Simulation summary

With r2SCAN+rVV10, we obtain for the reaction Mo(CO)5* + H2 → Mo(CO)4(H2)* + CO on AlN(0001), with NH2 on three in four of the top Al atoms and NH3 on the rest, carrying the product of Mo(CO)6 → Mo(CO)5* + CO (1.00 nm² supercell) (remark: not checked against measurements; the polar slab has an unscreened field) a reaction energy to the adsorbed products, relative to the separated reactants of 0.97 eV, a reaction energy including product desorption, relative to the separated reactants of 1.14 eV and a product desorption energy of 0.17 eV.
Calculations on the reaction Ta((CH3)3CN)(NH2)* → Ta((CH3)3CN)* + NH2* on N-terminated ε-TaN(10-11) with optB88-vdW//rev-vdW-DF2 (remark: this method puts whole depositions too far uphill) yield an energy change of the surface reaction, each species adsorbed on its own of 0.18 eV.
Calculations on H atom transfer from adsorbed CH2CH to the Si-terminated (112) surface of tetragonal MoSi2, leaving C2H2* with rev-vdW-DF2 (remark: not checked against measurements) yield an energy change of the surface reaction, each species adsorbed on its own of -0.09 eV.
With optB88-vdW//rev-vdW-DF2, we obtain for the dissociation step *CCC(C)CCHC(C)O → *CCC(C)CCHCO + *C on the (10-11) facet of Ru (remark: not checked against measurements) an energy change of the surface reaction, each species adsorbed on its own of -0.54 eV.
Calculations on the reaction Mo(cht)(CO)3 → Mo(cht)(CO)2* + CO (Mo(cht)(CO)3 = tricarbonyl(cycloheptatriene)molybdenum) at a full inhibitor layer of trimethoxy(propyl)silane (bound by Si(nPr)(OMe)3 + H* → SiC5H13O2* + CH4O; 2.8 per nm²), less one molecule per cell, on a-SiO2 slab with 4.1 surface OH per nm² (1.45 nm² supercell) with r2SCAN+rVV10 (remark: not checked against measurements; one patch of a glass that a learned potential made; the slab has a lower form) yield a reaction energy to the adsorbed products, relative to the separated reactants of 0.47 eV and a reaction energy including product desorption, relative to the separated reactants of 0.76 eV.
With r2SCAN+rVV10//rev-vdW-DF2, we obtain for the reaction RhH(CO)4* + O* → RhH(CO)3* + CO2* on the Rh(111) surface (remark: this method puts whole depositions too far uphill; a bond is so stretched that an adsorbate may be little more than its pieces; the slab's lower magnetic state isn't used) an energy change of the surface reaction, each species adsorbed on its own of -0.03 eV.
With r2SCAN+rVV10, we obtain for the reaction Mo(CO)6 → Mo(CO)5* + CO* at a full inhibitor layer of thiophene (bound by thiophene → C4H4S*; 2.7 per nm²) on clean tungsten (110) surface (1.48 nm² supercell) (remark: not checked against measurements; other bonds change too) a reaction energy to the adsorbed products, relative to the separated reactants of -2.96 eV.
Calculations on SiBr2I_ad → SiBrI_ad + Br_ad on TiSi2(021) (C49 phase, Si termination, axes b > c > a) with optB88-vdW//rev-vdW-DF2 (remark: not checked against measurements; the surface itself rearranges; a bond is so stretched that an adsorbate may be little more than its pieces) yield an energy change of the surface reaction, each species adsorbed on its own of -0.50 eV.
With r2SCAN+rVV10, we obtain for the reaction Ge-H* + Ge2H6 → Ge-GeH3* + GeH4 on H/Si0.5Ge0.5(100)-(2×1) (two H per dimer, one on each atom) (1.22 nm² supercell) (remark: not checked against measurements; one random arrangement of the alloy) a reaction energy to the adsorbed products, relative to the separated reactants of -0.46 eV, a reaction energy including product desorption, relative to the separated reactants of -0.27 eV and a product desorption energy of 0.18 eV.
Calculations on the reaction Si-O + HF → Si-F + H-O of one molecule with one Si-O bond in Zn2SiO4 (amorphous) (one reaction site chosen for a low transition state: 1.6 Å bond, attacked Si 4-fold coordinated by O, leaving O linked to 1 Si and 1 Zn at 109° from the bond) with PBE0-D3(BJ) on r2SCAN+rVV10 geometries (remark: the same calculation in r2SCAN+rVV10 missed its lab check on reaction energies; a learned potential made the glass; other bonds change too; the search is unsure in glasses with a metal) yield a reaction energy relative to the gas-phase molecule and the pristine glass (negative = exothermic) of -0.88 eV.
Calculations on the reaction CH3S* → CH3* + S* at a full inhibitor layer of methanethiol (bound by MeSH → CH3S* + ½ H2; 7.8 per nm²) on bare Mo(110) (1.54 nm² cell) with r2SCAN+rVV10 (remark: this method missed its lab check on layers' densities and losses; the products may lie far above their lowest places) yield a reaction energy to the adsorbed products of -0.16 eV.
With rev-vdW-DF2//r2SCAN+rVV10, we obtain for the etch step (*Si)SiBr3 + *Si-Br → *Si-*Si + SiBr4(g), where the two that stay were already bonded before the step (SiBr4 leaving, with a neighbour's Br; once the site has reacted with 2 HBr) on dimer-reconstructed Si(100)-(2×1) surface with each dimer atom capped by one Br (1.18 nm² surface cell) (remark: not checked against measurements; includes the strain of a crowded layer) a reaction energy with products at infinite separation, best site found of 0.26 eV and a ΔE to the adsorbed final state, prior to desorption of -0.14 eV.
Calculations on the elementary step CHNH2* → NH2* + CH* on Si-terminated IrSi(011) (b < a < c setting) with r2SCAN+rVV10//rev-vdW-DF2 (remark: not checked against measurements) yield an energy change of the surface reaction, each species adsorbed on its own of 0.05 eV.
Calculations on the reaction [C6H6N]* + WF6 → F* + [C6H6N]WF5 at a full inhibitor layer of aniline (bound by aniline → C6H6N* + ½ H2; 4.5 per nm²) on TiN (100), bare (1.78 nm² supercell) with optB88-vdW//r2SCAN+rVV10 (remark: not checked against measurements; other bonds change too) yield a reaction energy including product desorption, relative to the separated reactants of 0.26 eV.
Calculations on CNH(ads) → CN(ads) + H(ads) on Al-terminated γ-TiAl(110) with r2SCAN+rVV10//rev-vdW-DF2 (remark: not checked against measurements; the slab's lower magnetic state isn't used) yield an energy change of the surface reaction, each species adsorbed on its own of -0.33 eV.
With optB88-vdW//r2SCAN+rVV10, we obtain for the reaction N-H* + MoCl5 → N-MoCl4* + HCl at a full inhibitor layer of acetic acid (bound by AcOH + NH2* → C2H3O2* + NH3; 4.3 per nm²), less one molecule per cell, on amorphous Si3N4 with 4.3 NH2 and 4.3 NH per nm² (1.16 nm² cell) (remark: not checked against measurements; its edge-sharing tetrahedra may be unusually reactive; one patch of a glass that a learned potential made; the by-product is still bonded; the slab has a lower form) a ΔE_rxn from separated reactants to the byproduct-bound intermediate of -1.29 eV.